crystal & space group & theory & result \\
\hline
NiRh2B2 & C2/c & r2SCAN & resistivity times mean free path along worst axis 16.8 ×10⁻¹⁶ Ω m² \\
Cs₂UO₂Se₂ & #12 & r2SCAN+rVV10 & energy above hull 0.0 meV/atom; cohesive energy 4.94 eV/atom; density 5.65 g/cm³; formation energy with spin-orbit coupling -2.296 eV/atom \\
Rh₅GaSn₂ & #55 & r2SCAN & reflectance (450 nm) 53 %; reflectance (550 nm) 60 %; reflectance (633 nm) 62 %; reflectance (650 nm) 63 % \\
C₉H₁₁N₃O₂S & #2 & r2SCAN+rVV10 & volume 9.2 Å³/atom \\
Cs6ZnBr8 & R-3 & r2SCAN+rVV10 & electron mass (in the ab plane) 0.74 m_e; electron mass (along c) 0.58 m_e \\
C₁₆H₁₀Fe₄O₁₂S₄ & #2 & r2SCAN+rVV10 & electrons per atom (filled shells, Fe 3d) 6.9; band centre from the valence band top (filled shells, Fe 3d) -1.93 eV; electrons per atom (filled shells, H 1s) 0.7; band centre from the valence band top (filled shells, H 1s) -4.99 eV; electrons per atom (filled shells, C 2p) 2.4; band centre from the valence band top (filled shells, C 2p) -5.55 eV \\
SrHfO₃ & #74 & r2SCAN & electron density of states mass 0.75 m_e; effective density of conduction states at 300 K 1.6e+19 per cm³; distance to the next conduction band 0.18 eV; hole mass 2.4 m_e; hole density of states mass 5.1 m_e; effective density of valence states at 300 K 2.9e+20 per cm³ \\
Hf₄NiGe₄ & #12 & r2SCAN & states at Fermi level with spin-orbit coupling 0.50 per eV per atom \\
NbSBr & F-43m & r2SCAN & energy above hull 14 meV/atom; cohesive energy 4.83 eV/atom; density 4.93 g/cm³ \\
MgCuGa₅ & #123 & r2SCAN & colour CIELAB (L*) 91; colour CIELAB (a*) 1; colour CIELAB (b*) -4; colour CIELAB (C*) 4 \\
La₂RuAuC & #123 & r2SCAN & calculated band gap 0.00 eV \\
SiP & #166 & r2SCAN+rVV10 & distance to the next valence band 1.60 eV \\